DFT results

InAl2Sb3 [P3m1] by PET-MAD-S 1.6 (machine-learned potential) → Hill shear modulus 23.68 GPa, aggregate Young's modulus Y (VRH) 60.98 GPa, elastic tensor component C11 84.12 GPa, elastic tensor component C12 31.93 GPa, elastic tensor component C13 26.50 GPa, elastic tensor component C33 92.48 GPa
InAl2AsP2 [Cm] by DFT (PBEsol) (remark: without LO-TO splitting) → highest Γ-point phonon frequency 435 cm-1
In2GaAs2Sb [Cm], +1.6% biaxial strain in the (100) plane by PET-OMat-S (machine-learned potential) → E_strained − E_unstrained 4.490 meV/atom, average in-plane stress (σxx + σyy)/2 (tensile > 0) 1.479 GPa
AlLuO3 [P3m1] by DFT (PBE) (remark: doubtful) → hole effective mass (harmonic mean over directions) 4.620 m_e
V3PdZn8 [P4/mmm] by optB86b-vdW (remark: not the ground state; doubtful) → density of states N(E) averaged over approximately EF ± 0.4 eV 0.657 states/eV per atom, spin polarization near EF 13.64 %, largest local magnetic moment (spin contribution) 1.544 μ_B
kappa-Fe3AlC by DFT (PBEsol) (remark: doubtful) → bulk modulus 237 GPa
InGa2P3 [Imm2], -2% biaxial strain in the (001) plane by DFT (PBEsol) → E_strained − E_unstrained 7.014 meV/atom, average in-plane stress (σxx + σyy)/2 (tensile > 0) -2.574 GPa
Li2CdSiSe4 [I-4] by PET-MAD-S 1.6 (machine-learned potential) → elastic tensor component C44 22.92 GPa, Poisson's ratio (Voigt–Reuss–Hill average) 0.304, isotropic aggregate VP 3.738 km s⁻¹, polycrystalline transverse sound velocity 1.982 km s⁻¹, θD from the mean sound velocity 227.9 K
WSe2, two-dimensional crystal by DFT (PBE) (remark: without LO-TO splitting) → highest Γ-point phonon frequency 289 cm-1
HgZnTe2 [R3m], +2.4% isotropic strain within the (11-20) plane by DFT (PBE) → E_strained − E_unstrained 7.821 meV/atom, average in-plane stress (σxx + σyy)/2 (tensile > 0) 1.596 GPa
beta-Cu2HgI4 [I-42m], +2.4% biaxial strain in the (100) plane by r2SCAN meta-GGA → hole effective mass (harmonic mean over directions) 0.528 m_e, E_strained − E_unstrained 2.302 meV/atom, average in-plane stress (σxx + σyy)/2 (tensile > 0) 0.483 GPa
CaB2CrO6 [R-3] by DFT (PBE) → magnetization M 0.20 μB/atom
MgZnO2 [Cm], +2% biaxial strain in the (010) plane, other dimensions held by DFT (PBEsol) → mean nearest-neighbour distance 1.994 Å, minimum first-shell distance around O 1.984 Å, d_max from O to its first coordination shell 2.017 Å
Li2TaNbO6 [R3] by DFT (PBE) → hole effective mass (harmonic mean over directions) 2.120 m_e
Pb2GaNbO6 [Amm2] by r2SCAN meta-GGA → formation energy per atom -2.06 eV/atom
Y2InN3 [P-3m1], at the lattice parameters of Sc2InN3 by DFT (PBEsol) → lowest zone-center optical phonon frequency (negative if imaginary) 139.8 cm-1, orientationally averaged electronic relative permittivity εr,∞ 9.261, long-wavelength index of refraction (isotropic average) 3.043
CaSi2 [Pnma] by HSE06@PBE → calculated energy gap 0.53 eV [experimental value: CaSi2 (Cc type, tetragonal): band gap 0 eV (a metal, no gap)]
CO2 [C2/c] by DFT (PBE) (remark: doubtful) → hole effective mass (harmonic mean over directions) 2.721 m_e
Sr2Ga3Al5 [P2], [001] axis strained uniaxially by -1.2% by DFT (PBEsol) → d_max from Ga to its first coordination shell 2.675 Å, average transverse strain 0.345 %
Al6Se5S, two-dimensional crystal, in-plane strain: +2%, biaxial by DFT (PBEsol) → mean nearest-neighbour distance 2.427 Å, thickness t measured between outermost atomic centres 4.906 Å, minimum first-shell distance around S 2.347 Å, d_max from S to its first coordination shell 2.347 Å
In8N5As3 [Pm] by DFT (PBE) → formation energy per atom 0.13 eV/atom
MgIr2Si [Fm-3m] by r2SCAN meta-GGA (remark: doubtful: the average over energy may be far from the value at the Fermi level itself, and can even change the other way) → density of states N(E) averaged over approximately EF ± 0.2 eV 0.319 states/eV per atom, mean magnitude of the group velocity on the Fermi surface 3.594 10⁵ m/s
CdCl2-type NiI2 [R-3m] by PET-OMat-S (machine-learned potential) (remark: not the ground state; doubtful: it includes the strain energy of another functional's geometry) → formation energy per atom -0.25 eV/atom [experimental value: formation enthalpy -22.4 kcal/mol (298 K)]
Na2GaAlO4 [C2/m] by RPBE → electron effective mass m* 0.34 m_e